{"formula": "zirconium vanadium arsenide ZrVAs", "sg": "I4/mmm, #139", "xc": "HSE", "min. optical phonon freq. at Γ (imag. as negative) [cm^-1]": 122.1}
{"formula": "cubic perovskite CsYbCl3", "sg": "Pm-3m", "case": "+1.6% uniaxial strain along [110]", "xc": "SG4", "volume per atom [Å³ per atom]": 30.3}
{"formula": "ordered Si0.4375Ge0.5625", "sg": "P3m1, #156", "xc": "TM", "remark": "doubtful: it includes the strain energy of another functional's geometry", "heat of formation [eV per atom]": 0.03}
{"formula": "tantalum ruthenium silicide TaRu5Si4", "sg": "P4/mmm, #123", "case": "under 8 GPa", "xc": "AM05+SOC", "mean density of states in a window of roughly ±0.2 eV centred on E_F [states/eV per atom]": 0.357}